First-principles data

cubic CuSn<sub>2</sub>S<sub>4</sub> in P4<sub>3</sub>32, cubic by r2SCAN+rVV10 -> net magnetic moment μ 0.00 μB/atom
orthorhombic CdZnPBr in I2<sub>1</sub>2<sub>1</sub>2<sub>1</sub>, orthorhombic by r2SCAN -> net magnetic moment μ 0.00 μB/atom
hexagonal Sc<sub>3</sub>Ti<sub>2</sub>B<sub>4</sub>N<sub>3</sub> in P6<sub>3</sub>mc, hexagonal by r2SCAN -> net magnetic moment μ 0.00 μB/atom
triclinic CuMg<sub>3</sub>AlTe<sub>5</sub> in P1, triclinic by r2SCAN+rVV10 -> net magnetic moment μ 0.00 μB/atom
Mg(OH)F in P-3m1 by r2SCAN+rVV10 -> net magnetic moment μ 0.00 μB/atom
Nb3Ga2B4 in Immm by r2SCAN -> net magnetic moment μ 0.00 μB/atom
orthorhombic NaGaSi<sub>2</sub>O<sub>6</sub> in Pbcn, orthorhombic by r2SCAN -> net magnetic moment μ 0.00 μB/atom
monoclinic Sr<sub>2</sub>HfTiO<sub>6</sub> in P2<sub>1</sub>/c, monoclinic by r2SCAN+U -> net magnetic moment μ 0.00 μB/atom